Relaxed structures from a DFT study of a Si vacancy near the interface of nitrided SiO2 on Si0.75Ge0.25(110) strained to Si

They can include metastable forms and reference structures, such as a clean host or a free molecule. Learned potentials proposed many of the starting structures, and made any amorphous part.

A periodic cell (Ge24H4N8O68Si130), relaxed in r2SCAN:
234
Lattice="10.8886 0 0 0 11.5491 0 -0.7137 -0.4219 31.6983" pbc="T T T"
Si 1.334 7.777 0.53
Si 2.502 5.637 0.691
Si 7.731 1.779 0.895
Si 7.922 5.517 0.927
Si 6.652 7.501 0.923
Si 2.78 9.555 0.913
Si 6.513 11.35 0.937
Si 7.933 9.46 1.024
Si 1.203 11.355 1.036
Si 2.301 1.89 1.102
Si 1.034 3.866 1.117
Si 6.476 3.699 1.162
Ge 10.758 7.616 2.636
Si 9.274 1.795 2.752
Si 3.744 5.735 2.768
Si 9.269 5.709 2.844
Ge 5.273 7.549 2.892
Si 3.923 9.513 2.927
Si 9.301 9.521 2.915
Si 5.193 11.441 2.896
Si 10.671 11.427 2.928
Si 3.753 1.761 2.955
Ge 5.07 3.76 3.024
Si 10.555 3.773 2.968
Si 7.904 1.827 4.718
Si 1.099 3.776 4.825
Si 2.456 5.694 4.756
Si 7.941 5.702 4.811
Si 1.088 7.585 4.76
Ge 2.476 9.512 4.836
Si 6.543 11.475 4.817
Ge 2.427 1.804 4.907
Si 6.578 3.773 4.871
Si 6.555 7.57 4.894
Ge 7.925 9.517 4.869
Si 1.05 11.426 4.891
Ge 9.234 1.812 6.729
Si 3.83 5.682 6.715
Si 9.278 5.721 6.745
Si 10.643 7.623 6.743
Si 5.232 3.788 6.797
Ge 10.653 3.784 6.79
Si 5.182 7.605 6.805
Si 3.844 9.531 6.812
Si 9.268 9.515 6.836
Si 5.229 11.431 6.791
Si 10.612 11.418 6.807
Ge 3.857 1.836 6.865
Si 6.561 -0.105 8.735
Si 7.887 1.825 8.724
Si 6.547 3.751 8.729
Ge 2.464 5.692 8.708
Ge 7.909 5.705 8.704
Si 1.088 7.642 8.715
Si 2.49 9.521 8.749
Ge 1.084 -0.094 8.769
Si 2.461 1.853 8.803
Si 1.096 3.741 8.759
Si 6.513 7.636 8.759
Si 7.913 9.525 8.759
Ge 5.179 -0.083 10.712
Si 10.595 -0.093 10.734
Si 3.785 1.846 10.729
Si 9.228 1.828 10.672
Si 10.627 3.714 10.666
Ge 5.176 3.781 10.684
Si 3.821 5.731 10.681
Ge 9.313 5.711 10.692
Si 5.175 7.623 10.705
Si -0.213 7.668 10.711
Si 3.799 9.514 10.713
Si 9.247 9.524 10.699
Si 1.122 -0.081 12.626
Si 7.882 1.874 12.621
Si 1.091 3.726 12.569
Si 6.524 3.778 12.642
Ge 2.421 5.7 12.63
Si 6.532 -0.047 12.7
Si 2.489 1.83 12.685
Ge 7.893 5.725 12.676
Si 6.408 7.59 12.705
Si 1.081 7.682 12.71
Ge 7.841 9.524 12.652
Si 2.487 9.554 12.672
Si -0.167 3.869 14.52
Ge -0.261 -0.072 14.569
Si 3.9 1.774 14.612
Ge 9.282 1.939 14.567
Si 5.184 3.732 14.563
Si 9.338 5.75 14.58
Si 3.803 9.543 14.649
Si 9.211 9.562 14.586
Si 5.246 -0.139 14.682
Si 5.064 7.54 14.701
Si -0.268 7.711 14.676
Ge 3.583 5.521 14.784
Si 1.474 4.072 16.211
Si 1.084 0.138 16.526
Si 2.47 1.999 16.456
Si 6.529 3.794 16.471
Si 6.596 7.633 16.521
Ge 7.923 1.88 16.592
Ge 8.016 5.706 16.561
Si 7.957 9.559 16.571
Si 2.448 9.82 16.561
Si 6.572 -0.111 16.677
Ge 0.607 8.328 16.867
Si 0.139 3.707 18.184
Si 5.011 3.849 18.239
Si 9.792 5.61 18.193
Si 3.44 5.722 18.218
Si 5.002 7.575 18.211
Si 9.652 9.445 18.229
Si 1.119 6.582 18.311
Si 3.713 1.833 18.436
Si 9.463 1.948 18.413
Si -0.209 0.006 18.502
Si 5.086 -0.023 18.54
Si 3.765 9.507 18.487
O 1.125 3.932 19.529
O 6.088 4.219 19.469
O 9.055 8.813 19.633
H 8.752 2.263 19.686
O 9.356 5.959 19.747
O 5.614 7.427 19.727
O 0.733 0.188 19.843
O 2.871 8.99 19.797
O 3.451 5.659 19.854
O 5.669 0.487 20.049
N 0.973 6.981 20.044
N 3.161 1.423 20.106
Si 1.676 1.025 20.854
Si -0.414 6.326 20.886
Si 2.029 8.073 20.863
Si 4.63 1.32 21.029
Si 6 4.064 21.093
Si 1.146 3.896 21.176
Si 8.714 8.427 21.183
O 4.957 2.87 21.342
Si 5.97 7.124 21.271
O 7.55 7.321 21.343
Si 3.568 5.648 21.447
O 0.931 2.325 21.508
O 7.394 3.498 21.729
N 5.316 5.542 21.726
O 1.21 9.171 21.738
O 2.553 4.428 21.833
N -0.158 4.865 21.774
O 9.947 7.562 21.798
N 3.022 7.191 22.016
O 8.361 9.798 21.958
O 2.024 0.1 22.115
O 8.349 0.897 22.344
O 5.4 8.268 22.274
O 4.694 0.638 22.484
Si 7.879 2.392 22.846
Si 1.864 10.211 22.788
Si 4.001 8.17 23.081
Si 8.157 10.971 23.051
O 3.308 9.621 23.223
Si 10.031 4.51 23.317
O 9.21 3.096 23.466
O 6.671 10.98 23.727
Si 5.626 0.681 23.808
O 6.583 2.038 23.815
O 8.983 5.659 23.779
O 0.949 10.37 24.076
O 9.223 10.703 24.23
O 0.464 4.484 24.268
O 4.288 7.644 24.585
O 6.764 6.802 24.756
O 4.594 0.57 25.066
Si 8.181 6.099 25.126
Si -0.29 10.569 25.055
Si 0.92 5.181 25.645
O 0.8 6.818 25.626
Si 5.376 6.96 25.573
O -0.071 0.391 25.893
O 4.817 5.507 25.941
O 9.054 7.222 25.886
H 7.923 4.929 25.973
O 2.385 4.622 26.056
O -0.28 9.288 26.053
Si -0.382 7.701 26.366
Si 4.207 -0.121 26.484
O 4.991 10.038 26.549
O -0.242 4.747 26.691
Si 3.815 4.666 26.852
O 2.653 11.057 26.866
O 5.619 7.674 27.02
O 4.62 3.268 27.061
Si -0.47 0.781 27.41
O 8.93 0.157 27.612
O 4.761 0.79 27.692
O -0.463 2.361 27.681
Si 5.64 9.133 27.708
O 7.153 9.653 27.925
O -0.288 7.458 27.965
Si -0.202 3.908 28.054
Si 4.83 2.265 28.319
O 3.557 5.299 28.326
Si 1.917 10.721 28.295
O 0.619 0.116 28.417
O 1.513 9.175 28.573
Si 8.203 10.662 28.606
O 1.25 4.136 28.707
O 9.592 4.52 29.076
O 4.807 9.2 29.126
O 6.179 2.269 29.216
Si 0.698 7.886 29.169
O 3.612 2.649 29.297
Si 2.294 5.199 29.348
O 9.368 9.754 29.254
O 1.745 6.702 29.462
O 2.96 11.052 29.509
O 7.436 -0.016 29.731
O 8.584 2.384 30.009
Si 7.242 1.521 30.216
Si 3.977 10.024 30.272
Si 9.113 3.839 30.461
H 2.617 0.96 30.732
N -0.092 8.048 30.711
Si 3.39 3.068 30.844
Si 9.674 9.351 30.784
N 2.62 4.627 30.933
O 8.058 4.805 31.219
O 4.942 10.919 31.208
O 3.084 9.104 31.276
N 2.552 1.716 31.407
O -0.527 3.521 31.411
H 5.022 7.123 31.445
O 4.831 3.303 31.516
O 8.278 8.929 31.462
O -0.595 10.672 31.503

A periodic cell (Ge24H4N8O68Si130, charge +1, net moment 1 μB), relaxed in r2SCAN:
234
Lattice="10.8886 0 0 0 11.5491 0 -0.7137 -0.4219 31.6983" pbc="T T T"
Si 1.355 7.785 0.517
Si 2.529 5.649 0.677
Si 7.762 1.779 0.867
Si 7.97 5.521 0.931
Si 6.698 7.503 0.91
Si 2.818 9.552 0.889
Si 6.542 11.353 0.921
Si 7.963 9.469 1.026
Si 1.246 11.361 0.997
Si 2.351 1.895 1.089
Si 1.077 3.866 1.109
Si 6.522 3.708 1.152
Ge 10.801 7.629 2.617
Si 9.316 1.803 2.724
Si 3.788 5.743 2.746
Si 9.326 5.719 2.836
Si 3.795 1.771 2.95
Ge 5.317 7.556 2.871
Si 3.967 9.523 2.904
Si 9.349 9.537 2.904
Si 10.722 11.44 2.898
Si 5.234 11.45 2.886
Ge 5.114 3.766 3.012
Si 10.603 3.775 2.963
Si 7.961 1.841 4.698
Si 2.506 5.707 4.731
Si 1.141 7.604 4.726
Si 6.597 -0.055 4.802
Si 1.15 3.792 4.821
Si 7.998 5.713 4.797
Ge 2.53 9.528 4.812
Ge 2.478 1.817 4.902
Si 6.633 3.787 4.851
Si 6.612 7.588 4.866
Ge 7.981 9.534 4.856
Si 1.102 11.444 4.864
Ge 9.296 1.835 6.711
Si 3.891 5.703 6.68
Si 9.34 5.74 6.731
Si 10.703 7.642 6.701
Si 5.293 3.808 6.777
Ge 10.72 3.799 6.797
Si 5.242 7.625 6.769
Si 9.33 9.541 6.821
Si 3.906 9.559 6.781
Si 10.675 11.44 6.784
Si 5.291 11.456 6.777
Ge 3.917 1.861 6.851
Ge 1.154 -0.057 8.742
Si 6.627 -0.065 8.722
Si 7.962 1.859 8.71
Si 6.608 3.774 8.71
Ge 2.536 5.717 8.671
Ge 7.97 5.722 8.685
Si 1.161 7.671 8.655
Si 6.583 7.666 8.713
Si 2.562 9.552 8.717
Si 7.973 9.559 8.74
Si 2.545 1.872 8.801
Si 1.175 3.767 8.774
Si 3.91 5.762 10.635
Si -0.17 7.702 10.609
Ge 5.285 -0.055 10.723
Si -0.228 -0.039 10.702
Si 3.859 1.867 10.741
Si 9.297 1.891 10.668
Si -0.168 3.754 10.697
Ge 5.249 3.798 10.673
Ge 9.38 5.729 10.672
Si 5.264 7.656 10.654
Si 3.884 9.552 10.674
Si 9.328 9.583 10.666
Si 1.174 -0.06 12.595
Si 7.984 1.945 12.645
Si 1.175 3.772 12.637
Ge 2.486 5.758 12.552
Si 6.581 7.649 12.595
Si 1.124 7.709 12.567
Si 2.545 9.583 12.603
Si 6.672 0.003 12.714
Si 2.54 1.847 12.687
Si 6.535 3.82 12.677
Ge 7.976 5.714 12.669
Ge 8.002 9.555 12.666
Si 5.256 7.734 14.518
Si 3.941 9.673 14.513
Ge -0.183 -0.101 14.555
Si 3.884 1.848 14.647
Ge 9.414 1.96 14.598
Si 5.093 3.858 14.576
Si 9.396 5.715 14.604
Si -0.141 7.621 14.553
Si 5.338 -0.022 14.658
Si 0.006 3.909 14.663
Ge 3.685 5.932 14.681
Si 9.346 9.515 14.653
Ge 1.559 7.474 16.272
Si 6.52 3.719 16.398
Si 6.601 7.639 16.432
Si 2.594 9.628 16.42
Si 1.096 -0.097 16.542
Si 2.456 1.828 16.534
Ge 7.946 1.818 16.54
Ge 7.914 5.657 16.502
Si 1.525 3.985 16.59
Si 8.06 9.48 16.63
Si 6.621 -0.182 16.682
Si 3.526 5.361 18.003
Si 4.969 7.402 18.082
Si 5.151 3.624 18.253
Si -0.052 3.757 18.269
Si 9.495 5.662 18.253
Si 0.149 7.4 18.276
Si 9.387 1.89 18.418
Si 3.753 9.354 18.433
Si -0.236 -0.086 18.512
Si 3.743 1.668 18.456
Si 9.57 9.334 18.493
Si 5.12 -0.192 18.571
O 6.2 4.042 19.475
O 5.693 7.211 19.543
O 0.938 3.952 19.576
O 3.173 5.65 19.588
O 2.697 8.918 19.635
H 8.608 2.028 19.682
O 0.697 0.194 19.832
O 9.108 5.869 19.857
O 8.731 8.944 19.857
N 0.662 7.061 19.953
O 5.634 0.326 20.098
N 3.148 1.329 20.11
Si 1.836 8.056 20.737
Si 1.644 1 20.86
Si 10.286 6.294 20.924
Si 4.607 1.213 21.051
Si 5.952 3.99 21.09
Si 5.852 7.048 21.146
Si 1.025 3.867 21.192
Si 3.413 5.609 21.208
O 4.937 2.772 21.307
Si 8.527 8.41 21.384
O 0.882 2.289 21.514
N 5.145 5.481 21.535
O 7.392 7.266 21.473
O 1.082 9.191 21.62
O 2.489 4.375 21.704
O 7.319 3.514 21.838
N -0.243 4.857 21.82
N 2.837 7.124 21.832
O 9.794 7.519 21.878
O 5.16 8.243 22.001
O 1.98 0.069 22.117
O 8.215 9.719 22.258
O 4.652 0.588 22.527
O 8.23 0.868 22.47
Si 1.728 10.168 22.736
Si 7.795 2.388 22.943
Si 3.838 8.08 22.925
O 3.133 9.505 23.18
Si 8.039 10.974 23.254
Si 9.98 4.484 23.38
O 9.152 3.072 23.53
Si 5.52 0.715 23.892
O 6.476 2.071 23.891
O 8.953 5.634 23.855
O 6.554 11.008 23.917
O 0.757 10.334 23.977
O 0.446 4.444 24.279
O 4.244 7.535 24.395
O 9.099 10.773 24.444
O 6.743 6.832 24.71
O 4.437 0.658 25.101
Si -0.337 10.575 25.109
Si 8.137 6.133 25.169
Si 5.321 6.965 25.472
Si 0.907 5.171 25.643
O 0.768 6.807 25.602
O 0 0.381 25.933
O 4.802 5.513 25.895
O 9.025 7.263 25.901
O 2.377 4.624 26.048
H 7.842 5.003 26.058
O -0.258 9.285 26.089
Si -0.391 7.696 26.373
Si 4.144 -0.079 26.515
O 4.976 10.108 26.51
O -0.251 4.748 26.696
Si 3.816 4.677 26.828
O 5.529 7.728 26.902
O 2.612 11.058 26.912
O 4.634 3.287 27.047
Si -0.456 0.781 27.433
O 8.943 0.146 27.591
Si 5.616 9.162 27.64
O 4.727 0.809 27.723
O -0.456 2.363 27.689
O 7.142 9.648 27.875
O -0.278 7.43 27.966
Si -0.187 3.909 28.057
Si 4.844 2.295 28.313
O 3.566 5.32 28.3
Si 1.892 10.725 28.343
O 0.599 0.125 28.481
O 1.496 9.176 28.598
Si 8.195 10.648 28.571
O 1.27 4.138 28.698
O 9.618 4.524 29.089
O 4.799 9.217 29.072
O 6.204 2.288 29.193
Si 0.698 7.872 29.17
O 9.352 9.736 29.235
O 3.641 2.697 29.297
Si 2.314 5.204 29.334
O 1.756 6.701 29.47
O 2.95 11.051 29.546
O 7.433 -0.018 29.692
O 8.61 2.377 29.999
Si 7.262 1.521 30.183
Si 3.998 10.016 30.253
Si 9.141 3.828 30.463
H 2.696 0.979 30.738
N -0.091 8.042 30.71
Si 3.436 3.1 30.847
Si 9.687 9.358 30.764
N 2.647 4.644 30.925
O 8.094 4.799 31.224
O 4.975 10.898 31.192
O 3.129 9.075 31.263
N 2.631 1.731 31.419
O -0.502 3.499 31.415
H 5.079 7.12 31.424
O 4.88 3.355 31.507
O 8.3 8.951 31.464
O -0.556 10.678 31.469

A periodic cell (Ge24H4N8O68Si130, charge +1, net moment 1 μB), relaxed in r2SCAN:
234
Lattice="10.8886 0 0 0 11.5491 0 -0.7137 -0.4219 31.6983" pbc="T T T"
Si 1.339 7.766 0.508
Si 2.512 5.631 0.678
Si 7.753 1.755 0.868
Si 7.951 5.49 0.941
Si 6.678 7.469 0.92
Si 2.808 9.527 0.881
Si 6.539 11.325 0.931
Si 7.949 9.432 1.032
Si 1.234 11.335 0.998
Si 2.337 1.871 1.079
Si 1.062 3.842 1.101
Si 6.502 3.677 1.154
Ge 10.789 7.577 2.621
Si 9.304 1.752 2.723
Si 3.772 5.693 2.751
Si 9.31 5.666 2.843
Si 3.78 1.714 2.942
Ge 5.303 7.502 2.883
Si 3.952 9.469 2.901
Si 9.336 9.481 2.912
Si 5.223 11.395 2.89
Si 10.71 11.385 2.903
Ge 5.095 3.71 3.014
Si 10.589 3.724 2.955
Si 7.947 1.762 4.696
Si 2.494 5.631 4.738
Si 1.126 7.527 4.735
Si 1.138 3.715 4.806
Si 6.616 3.71 4.849
Si 7.983 5.636 4.804
Ge 2.517 9.449 4.814
Si 6.584 11.414 4.805
Ge 2.464 1.737 4.899
Si 6.598 7.512 4.878
Ge 7.971 9.456 4.869
Si 1.087 11.365 4.87
Ge 9.283 1.732 6.702
Si 3.879 5.605 6.685
Si 9.327 5.642 6.735
Si 10.694 7.54 6.723
Ge 3.903 1.754 6.85
Si 5.277 3.704 6.777
Ge 10.705 3.698 6.778
Si 5.231 7.524 6.787
Si 9.316 9.436 6.839
Si 3.89 9.454 6.785
Si 5.278 11.348 6.779
Si 10.663 11.334 6.793
Si 7.942 1.722 8.695
Si 1.165 3.641 8.739
Si 6.603 3.653 8.698
Ge 2.53 5.591 8.681
Ge 7.961 5.606 8.694
Si 1.148 7.545 8.684
Si 6.564 7.543 8.74
Si 2.552 9.42 8.725
Si 6.613 11.347 8.722
Si 2.532 1.742 8.803
Si 7.967 9.425 8.769
Ge 1.141 11.356 8.752
Si 9.293 1.716 10.63
Si -0.204 3.599 10.633
Si 3.905 5.612 10.638
Si 3.866 1.721 10.731
Ge 5.254 3.655 10.663
Ge 9.369 5.599 10.679
Si 5.246 7.512 10.694
Si -0.154 7.552 10.674
Si 3.86 9.405 10.688
Si 9.301 9.405 10.717
Si -0.239 11.335 10.716
Ge 5.272 11.33 10.725
Si 1.132 3.6 12.539
Si 7.969 1.733 12.58
Si 6.606 3.639 12.617
Ge 2.475 5.561 12.556
Si 1.153 7.546 12.647
Si 2.545 9.438 12.64
Si 1.173 11.35 12.603
Si 2.54 1.702 12.669
Ge 7.973 5.593 12.684
Si 6.481 7.457 12.697
Si 6.66 11.352 12.71
Ge 7.988 9.341 12.751
Ge 9.321 1.788 14.547
Si 5.221 3.57 14.501
Si -0.138 3.711 14.495
Si 3.919 1.632 14.609
Si 9.404 5.622 14.613
Si 3.917 9.467 14.57
Ge -0.179 11.336 14.569
Ge 3.614 5.342 14.698
Si 0.004 7.445 14.719
Si 5.098 7.43 14.658
Si 9.432 9.354 14.709
Si 5.349 11.318 14.667
Si 1.555 3.939 16.115
Si 6.499 3.714 16.423
Si 6.643 7.636 16.441
Si 2.46 1.792 16.463
Ge 7.929 5.632 16.524
Si 2.623 9.601 16.509
Si 1.106 -0.14 16.556
Ge 7.947 1.829 16.566
Si 8.087 9.484 16.638
Si 6.641 -0.187 16.696
Ge 1.661 7.407 16.657
Si 3.599 5.952 18.033
Si 0.155 4.004 18.068
Si 4.982 3.881 18.191
Si 5.19 7.686 18.219
Si 9.581 2.085 18.277
Si 9.536 5.801 18.251
Si 3.708 1.84 18.429
Si 0.082 7.618 18.384
Si -0.236 0.01 18.522
Si 3.822 9.535 18.516
Si 5.133 0.004 18.572
Si 9.487 9.458 18.583
O 6.03 4.247 19.438
O 1.053 4.123 19.452
H 8.897 2.414 19.567
O 3.225 5.979 19.632
O 5.886 7.444 19.675
O 2.765 9.027 19.695
O 0.713 0.24 19.841
O 9.138 5.945 19.864
O 8.643 9.058 19.943
N 0.67 7.199 20.008
O 5.674 0.531 20.084
N 3.149 1.422 20.083
Si 1.645 1.101 20.836
Si 1.855 8.191 20.782
Si 10.302 6.409 20.942
Si 4.602 1.356 21.04
Si 1.063 4.006 21.081
Si 5.897 4.13 21.067
Si 3.427 5.797 21.244
O 4.878 2.921 21.316
Si 5.899 7.19 21.27
O 0.881 2.431 21.389
Si 8.534 8.509 21.477
O 2.513 4.517 21.626
N 5.149 5.631 21.584
O 1.1 9.35 21.629
O 7.426 7.351 21.68
O 7.282 3.6 21.756
N -0.204 4.951 21.78
N 2.822 7.271 21.92
O 9.825 7.627 21.91
O 1.963 0.232 22.146
O 5.164 8.381 22.092
O 8.251 9.817 22.351
O 4.646 0.7 22.504
O 8.209 0.964 22.458
Si 1.727 10.32 22.758
Si 7.764 2.494 22.886
Si 3.827 8.226 22.997
O 3.126 9.659 23.238
Si 9.999 4.559 23.33
Si 8.037 11.099 23.294
O 9.132 3.171 23.454
O 8.98 5.717 23.817
Si 5.502 0.824 23.879
O 6.45 2.189 23.853
O 6.542 11.125 23.931
O 0.725 10.455 23.976
O 0.444 4.49 24.26
O 4.23 7.649 24.455
O 9.081 10.934 24.505
O 6.729 6.865 24.702
O 4.422 0.722 25.093
Si 8.139 6.175 25.133
Si -0.35 10.658 25.131
Si 5.318 7.015 25.483
Si 0.895 5.206 25.634
O 0.754 6.843 25.592
O 4.78 5.562 25.885
O 9.01 7.299 25.898
O 0.031 0.431 25.984
O 2.364 4.661 26.049
H 7.857 5.019 25.992
O -0.277 9.329 26.061
Si -0.403 7.739 26.357
Si 4.138 -0.039 26.501
O 4.962 10.14 26.499
O -0.26 4.772 26.687
Si 3.807 4.715 26.825
O 5.547 7.758 26.916
O 2.609 11.098 26.918
O 4.633 3.328 27.045
Si -0.445 0.821 27.477
O 8.957 0.178 27.622
Si 5.614 9.202 27.632
O 4.731 0.844 27.708
O -0.457 2.401 27.724
O 7.138 9.694 27.852
O -0.274 7.467 27.95
Si -0.195 3.952 28.061
Si 4.837 2.326 28.306
O 3.567 5.349 28.303
Si 1.896 10.756 28.351
O 0.611 0.162 28.523
O 1.488 9.209 28.601
Si 8.191 10.672 28.575
O 1.263 4.184 28.696
O 9.608 4.555 29.098
O 4.804 9.237 29.067
O 6.189 2.311 29.2
Si 0.697 7.896 29.163
O 9.329 9.74 29.243
O 3.624 2.714 29.286
Si 2.317 5.234 29.337
O 1.764 6.734 29.47
O 2.962 11.066 29.55
O 7.413 -0.005 29.694
O 8.594 2.387 29.99
Si 7.246 1.533 30.183
Si 3.995 10.017 30.255
Si 9.132 3.833 30.46
H 2.684 0.976 30.725
N -0.104 8.036 30.702
Si 3.415 3.099 30.84
Si 9.665 9.344 30.767
N 2.64 4.651 30.924
O 8.083 4.79 31.236
O 4.97 10.885 31.207
O 3.119 9.069 31.252
N 2.602 1.73 31.402
O -0.509 3.487 31.404
H 5.054 7.083 31.438
O 4.859 3.333 31.511
O 8.284 8.92 31.467
O -0.581 10.659 31.481

A periodic cell (Ge24H4N8O68Si130, charge +1, net moment 1 μB), relaxed in r2SCAN:
234
Lattice="10.8886 0 0 0 11.5491 0 -0.7137 -0.4219 31.6983" pbc="T T T"
Si 1.345 7.779 0.51
Si 2.515 5.645 0.678
Si 7.755 1.772 0.867
Si 7.956 5.508 0.936
Si 6.684 7.488 0.913
Si 2.81 9.544 0.881
Si 6.541 11.341 0.925
Si 7.953 9.452 1.027
Si 1.237 11.351 0.996
Si 2.341 1.887 1.084
Si 1.067 3.857 1.105
Si 6.508 3.695 1.153
Ge 10.792 7.603 2.619
Si 9.308 1.778 2.722
Si 3.775 5.718 2.751
Si 9.314 5.692 2.841
Si 3.786 1.74 2.944
Ge 5.305 7.53 2.874
Si 3.956 9.495 2.898
Si 9.34 9.507 2.906
Si 5.226 11.423 2.884
Si 10.711 11.413 2.898
Ge 5.098 3.739 3.011
Si 10.592 3.751 2.959
Si 7.949 1.8 4.693
Si 2.495 5.667 4.738
Si 1.13 7.561 4.733
Si 1.143 3.748 4.812
Si 6.621 3.745 4.846
Si 7.985 5.672 4.801
Ge 2.518 9.486 4.808
Si 6.589 11.449 4.799
Ge 2.467 1.774 4.898
Si 6.602 7.545 4.868
Ge 7.971 9.492 4.861
Si 1.092 11.4 4.864
Ge 9.286 1.776 6.701
Si 3.886 5.646 6.684
Si 9.331 5.681 6.731
Si 10.69 7.585 6.714
Ge 3.911 1.798 6.846
Ge 10.708 3.743 6.784
Si 5.282 3.75 6.774
Si 5.232 7.57 6.774
Si 3.895 9.5 6.777
Si 9.32 9.479 6.827
Si 5.284 11.395 6.774
Si 10.663 11.382 6.785
Si 7.951 1.78 8.7
Si 1.169 3.688 8.748
Si 6.607 3.701 8.698
Ge 2.526 5.645 8.681
Ge 7.963 5.655 8.691
Si 1.148 7.593 8.67
Si 6.574 7.592 8.716
Si 2.545 9.473 8.71
Ge 1.146 11.417 8.739
Si 6.621 11.401 8.718
Si 2.539 1.798 8.796
Si 7.969 9.483 8.755
Si 9.296 1.789 10.645
Si 3.912 5.667 10.635
Si -0.228 -0.136 10.704
Si 3.864 1.772 10.731
Si -0.179 3.665 10.66
Ge 5.248 3.709 10.664
Ge 9.379 5.647 10.671
Si -0.159 7.612 10.652
Si 5.248 7.575 10.664
Si 3.858 9.458 10.665
Si 9.327 9.482 10.684
Ge 5.265 11.383 10.708
Si 1.177 -0.148 12.597
Si 7.937 1.784 12.585
Si 1.151 3.657 12.59
Si 6.581 3.708 12.627
Ge 2.48 5.643 12.583
Si 1.148 7.609 12.623
Si 6.566 7.557 12.603
Si 2.548 9.494 12.615
Si 6.638 -0.144 12.697
Si 2.541 1.758 12.672
Ge 7.973 5.646 12.671
Ge 8.029 9.441 12.711
Ge 9.291 1.773 14.54
Si -0.213 3.712 14.488
Si 5.196 3.672 14.548
Si 3.923 9.571 14.538
Ge -0.165 -0.191 14.565
Si 3.881 1.736 14.632
Si 9.381 5.644 14.609
Ge 3.891 5.69 14.564
Si 5.267 7.657 14.574
Si 5.33 -0.125 14.663
Si -0.018 7.461 14.677
Si 9.437 9.384 14.692
Si 1.165 3.673 16.331
Si 6.536 3.709 16.423
Si 6.686 7.673 16.448
Si 2.425 1.745 16.502
Ge 7.925 5.649 16.528
Ge 1.711 7.301 16.53
Si 2.623 9.532 16.481
Si 1.108 -0.205 16.563
Ge 7.934 1.798 16.563
Si 8.121 9.506 16.641
Si 6.621 -0.197 16.689
Si 3.701 5.866 17.987
Si 5.037 3.815 18.186
Si 5.192 7.682 18.2
Si -0.1 3.787 18.261
Si 9.49 5.712 18.295
Si 0.131 7.462 18.337
Si 3.7 1.817 18.442
Si 9.381 1.887 18.442
Si -0.224 -0.071 18.538
Si 3.81 9.506 18.496
Si 5.114 -0.023 18.565
Si 9.559 9.367 18.556
O 6.081 4.186 19.435
O 0.982 4.015 19.494
O 3.234 5.884 19.566
O 5.904 7.412 19.646
H 8.548 1.974 19.676
O 2.738 8.993 19.659
O 0.719 0.236 19.845
O 9.104 5.961 19.898
O 8.709 8.974 19.913
N 0.678 7.134 19.994
O 5.661 0.488 20.08
N 3.149 1.414 20.097
Si 1.851 8.15 20.756
Si 1.653 1.074 20.857
Si 4.607 1.328 21.042
Si 10.303 6.375 20.954
Si 1.052 3.954 21.122
Si 5.923 4.097 21.063
Si 3.435 5.751 21.191
Si 5.912 7.163 21.243
O 4.902 2.891 21.314
O 0.895 2.383 21.471
N 5.158 5.601 21.544
Si 8.56 8.476 21.461
O 2.515 4.486 21.606
O 1.096 9.301 21.615
O 7.434 7.337 21.67
O 7.301 3.583 21.773
N -0.214 4.916 21.796
N 2.839 7.228 21.868
O 9.845 7.597 21.925
O 1.988 0.171 22.137
O 5.167 8.351 22.062
O 8.272 9.809 22.299
O 4.649 0.677 22.507
O 8.222 0.946 22.454
Si 1.726 10.267 22.748
Si 7.776 2.469 22.9
Si 3.834 8.176 22.968
O 3.119 9.598 23.226
Si 8.045 11.07 23.271
Si 9.997 4.535 23.353
O 9.138 3.144 23.483
O 8.977 5.693 23.833
Si 5.512 0.794 23.877
O 6.461 2.157 23.859
O 6.549 11.091 23.905
O 0.721 10.42 23.961
O 0.451 4.478 24.268
O 4.236 7.601 24.426
O 9.081 10.892 24.488
O 6.736 6.854 24.704
O 4.435 0.704 25.092
Si 8.142 6.165 25.147
Si -0.348 10.638 25.12
Si 5.321 6.998 25.478
Si 0.902 5.2 25.64
O 0.759 6.836 25.593
O 4.792 5.546 25.891
O 9.016 7.295 25.897
O 0.023 0.421 25.962
H 7.858 5.019 26.018
O 2.371 4.656 26.051
O -0.267 9.32 26.065
Si -0.397 7.732 26.361
Si 4.144 -0.048 26.503
O 4.969 10.133 26.497
O -0.256 4.771 26.69
Si 3.812 4.705 26.829
O 5.542 7.754 26.907
O 2.613 11.091 26.912
O 4.632 3.316 27.046
Si -0.447 0.813 27.458
O 8.954 0.171 27.606
Si 5.615 9.194 27.632
O 4.735 0.835 27.71
O -0.456 2.394 27.708
O 7.14 9.684 27.857
O -0.274 7.463 27.953
Si -0.191 3.942 28.06
Si 4.839 2.318 28.31
O 3.57 5.343 28.305
Si 1.897 10.752 28.345
O 0.609 0.155 28.504
O 1.494 9.204 28.596
Si 8.194 10.67 28.571
O 1.268 4.173 28.694
O 9.614 4.551 29.095
O 4.802 9.236 29.064
O 6.194 2.307 29.199
Si 0.699 7.895 29.164
O 9.338 9.745 29.238
O 3.629 2.71 29.29
Si 2.317 5.229 29.337
O 1.761 6.728 29.466
O 2.96 11.069 29.545
O 7.422 -0.003 29.69
O 8.6 2.391 29.989
Si 7.253 1.535 30.183
Si 3.996 10.023 30.252
Si 9.135 3.837 30.461
H 2.691 0.982 30.732
N -0.098 8.046 30.703
Si 3.422 3.104 30.843
Si 9.673 9.355 30.764
N 2.64 4.654 30.925
O 8.087 4.798 31.232
O 4.973 10.896 31.198
O 3.121 9.078 31.252
N 2.612 1.736 31.41
O -0.508 3.494 31.409
H 5.062 7.104 31.429
O 4.866 3.348 31.508
O 8.29 8.937 31.464
O -0.573 10.674 31.474
